Calculated properties

rhombohedral Li2SrP2O7 (R32) by r2SCAN+SOC -> magnitude of the valence-band spin splitting 9 meV, magnitude of the conduction-band spin splitting 0.00 meV